Simulation summary

MnCoAl12 [Amm2, no. 38], neutral aluminum vacancy (V_Al) (next to 10 Al and 1 Mn), 42-atom supercell, referenced to the pure elements
functional: MACE-MPA-0 (machine-learned potential)
E_f: 0.49 eV